First-principles data

amorphous In-Ga oxide (In:Ga = 1:5), Ga atom (bonded to 5 O; to 4 O without the defect; 3.36 Å from the defect) at an O vacancy holding one H (charge -1; as H on metal; the missing O was bonded to 3 Ga; nearest metals Ga at 1.4 Å, Ga at 1.9 Å, Ga at 2.0 Å, Ga at 3.2 Å and Ga at 3.5 Å) by r²SCAN (remark: not checked against measurements; a learned potential made the glass; metals trap two of the electrons, and in HSE06 such forms are almost never as stable as charge +1; without the cell's charged background, about 0.2 eV higher per unit of positive charge; with the core hole its sign may differ) -> initial-state Ga 1s binding-energy shift (relative to its element's mean in the defect-free film) -0.24 eV, initial-state Ga 1s binding-energy shift (relative to the same atom without the defect) 0.01 eV
amorphous Ga-Zn mixed oxide with a molar Ga-to-Zn ratio of 2:1, Ga atom (bonded to 4 O; to 5 O without the defect; 3.47 Å from the defect) at interstitial H (charge +1; as a hydroxyl; nearest metals Zn at 2.4 Å, Zn at 2.5 Å, Ga at 2.6 Å, Zn at 2.7 Å and Ga at 3.0 Å) by r²SCAN (remark: not checked against measurements; a learned potential made the glass; includes a lasting rearrangement of the glass; without the cell's charged background, about 0.2 eV higher per unit of positive charge; with the core hole its sign may differ) -> initial-state Ga 1s binding-energy shift (relative to its element's mean in the defect-free film) 0.33 eV, initial-state Ga 1s binding-energy shift (relative to the same atom without the defect) 0.07 eV